First-principles data

compound; space group; method; mean interband ε2 from 800 to 2500 nm
Ge4Ni4Sc2Zr; Immm; r2SCAN; 28
Ge2InTb2; P4/mbm; r2SCAN; 27
BaGa2Mg3; Immm; r2SCAN; 23
HfNi5Sc4; P4/mmm; r2SCAN; 13
As3GePa2; P-4m2; r2SCAN; 17
InNb2Ni2; P4/mbm; r2SCAN; 41
Pd5Zn; C2/m; r2SCAN; 49
Y3IrPdAl2Sn2; Amm2; r2SCAN; 25